Formula  Symmetry  Functional  Result
Br1 F2 Ge1 Tl1  P21/m  r²SCAN+rVV10  electron mass (at 18° from a) 0.30 m_e; electron mass (along b) 1.0 m_e; electron mass (at 18° from the normal to the ab plane) 2.1 m_e
yavapaiite-type SrGe(PO4)2  C2/m  DFT-r2SCAN  electron mass (along b) 0.47 m_e; electron mass (at 32° from c) 0.78 m_e; electron mass (at 32° from the normal to the bc plane) 0.90 m_e
F5 K2 Mn1  C2/c  r²SCAN+U  electron mass (along b) 5.2 m_e; electron mass (along a) 16 m_e
Zn-kapellasite (Cu3Zn(OH)6Cl2)  -  r²SCAN+rVV10  electron mass (in the ab plane) 3.1 m_e; electron mass (along c) 45 m_e
Br4 K2 Pt1  P4/mmm  r²SCAN+rVV10  electron mass (in the ab plane) 0.49 m_e; electron mass (along c) 4.7 m_e
Ag1 F4 Y1  Cmmm  DFT-r2SCAN  electron mass (along c) 0.60 m_e; electron mass (along a) 0.62 m_e; electron mass (along b) 0.66 m_e
Ca2 Se4 Sn1 Sr1  P2/m  r²SCAN+rVV10  electron mass (along b) 0.24 m_e; electron mass (at 9° from the normal to the ab plane) 0.35 m_e; electron mass (at 9° from a) 0.91 m_e
TiFe3Si2  P-3m1  DFT-r2SCAN  electron mass (in the ab plane) 2.0 m_e; electron mass (along c) 4.2 m_e
Co2 K2 O6 Pd1  C2/m  r²SCAN+U  electron mass (at 3° from a) 2.3 m_e; electron mass (along b) 2.8 m_e; electron mass (at 3° from the normal to the ab plane) 5.6 m_e
C6H14Cl2Na2O9S2  C2/c  r²SCAN+rVV10  electron mass (along c) 0.74 m_e; electron mass (along b) 2.4 m_e
Br4 Cs2 I2 Th1  I4/mmm  r²SCAN+rVV10  electron mass (along c) 50 m_e
Cd2 O4 Pd1  Pbam  DFT-r2SCAN  electron mass (along a) 1.2 m_e; electron mass (along c) 1.2 m_e; electron mass (along b) 4.5 m_e
Mg5 O30 Ti13  Cm  r²SCAN+U  electron mass (at 20° from [101]) 4.5 m_e; electron mass (along b) 11 m_e
At1 H2 Li1  Cmcm  r²SCAN+rVV10  electron mass (along a) 0.28 m_e; electron mass (along c) 0.69 m_e; electron mass (along b) 1.0 m_e
RbCmSe2  R-3m  r²SCAN+rVV10  electron mass (in the ab plane) 0.58 m_e; electron mass (along c) 0.87 m_e
Li1 Np2 Rb2 S6  C2/m  r²SCAN+rVV10  electron mass (along b) 1.8 m_e; electron mass (along a) 5.8 m_e
Tl4GeSe4  C2/c  r²SCAN+rVV10  electron mass (along b) 0.31 m_e; electron mass (at 18° from the normal to the ab plane) 0.34 m_e; electron mass (at 18° from a) 0.97 m_e
Cu1 In5 Se8  C2  r²SCAN+rVV10  electron mass (at 19° from the normal to the bc plane) 0.11 m_e; electron mass (at 19° from c) 0.12 m_e; electron mass (along b) 0.15 m_e
CsCmS2  R-3m  r²SCAN+rVV10  electron mass (in the ab plane) 0.49 m_e; electron mass (along c) 0.62 m_e
Ag1 F5 Se1  Cc  DFT-r2SCAN  electron mass (at 7° from the normal to the ab plane) 1.2 m_e; electron mass (along b) 1.5 m_e; electron mass (at 7° from a) 1.6 m_e
ScOF  Pmmn  r²SCAN+rVV10  electron mass (along b) 1.4 m_e; electron mass (along a) 2.2 m_e; electron mass (along c) 4.9 m_e
Cs2C3HO3N3·2H2O  Imm2  DFT-r2SCAN  electron mass (along c) 0.87 m_e; electron mass (along a) 2.2 m_e
Mo1 O3  P6/mmm  DFT-r2SCAN  electron mass (in the ab plane) 0.44 m_e; electron mass (along c) 0.16 m_e
Ce1 Na2 Nd1 Se4  P2/m  r²SCAN+rVV10  electron mass (along b) 0.76 m_e; electron mass (at 10° from the normal to the bc plane) 0.81 m_e; electron mass (at 10° from c) 0.89 m_e